DFT (PBEsol) run on Nb2VRe (space group No. 10), +2% [010] uniaxial strain, lateral dimensions fixed (remark: without LO-TO splitting) finished: ω_max(Γ) = 278 1/cm
PET-OMat-S (machine-learned potential) run on InGaAlSb3 (space group No. 25) (remark: without LO-TO splitting) finished: ω_max(Γ) = 317 1/cm
DFT (PBE) run on InGaO3 (space group No. 161) (remark: without LO-TO splitting) finished: ω_max(Γ) = 607 1/cm
DFT (PBEsol) run on Mg2CdZnS4 (space group No. 166) (remark: without LO-TO splitting) finished: ω_max(Γ) = 373 1/cm
DFT (PBE) run on α-NaAlO2, [1-100] axis strained uniaxially by -0.5% (remark: without LO-TO splitting) finished: ω_max(Γ) = 654 1/cm
PET-OMat-S (machine-learned potential) run on W5Nb (space group Cmmm) (remark: without LO-TO splitting) finished: ω_max(Γ) = 224 1/cm
PET-OMat-S (machine-learned potential) run on Mg2CdZnTe4 (space group No. 6) (remark: without LO-TO splitting) finished: ω_max(Γ) = 264 1/cm
MACE-MPA-0 (machine-learned potential) run on Fe2BSb (space group P21) (remark: without LO-TO splitting) finished: ω_max(Γ) = 591 1/cm
DFT (PBEsol) run on Ti2NBr (space group No. 187), +1% isotropic strain within the (0001) plane (remark: without LO-TO splitting) finished: ω_max(Γ) = 429 1/cm
CHGNet 0.3.0 (machine-learned potential) run on L12 ScPt3 (space group Pm-3m) (remark: without LO-TO splitting) finished: ω_max(Γ) = 183 1/cm
DFT (PBEsol) run on TiGeO4 (space group No. 65) (remark: without LO-TO splitting) finished: ω_max(Γ) = 799 1/cm
DFT (PBEsol) run on half-Heusler HoPtSb (remark: without LO-TO splitting) finished: ω_max(Γ) = 143 1/cm
SevenNet-l3i5 (machine-learned potential) run on Cu2GaAlO4 (space group No. 164) (remark: without LO-TO splitting) finished: ω_max(Γ) = 760 1/cm
DFT (PBEsol) run on PbSiO3 (space group Pm-3m), on the lattice of PbGeO3 (remark: without LO-TO splitting) finished: ω_max(Γ) = 449 1/cm
PET-MAD-S 1.6 (machine-learned potential) run on MoNbRu2 (space group No. 123) (remark: without LO-TO splitting) finished: ω_max(Γ) = 233 1/cm
GFN1-xTB (tight binding) run on ordered W0.5Mo0.5Se2, two-dimensional structure, biaxial strain ε∥ = +1% (remark: without LO-TO splitting) finished: ω_max(Γ) = 304 1/cm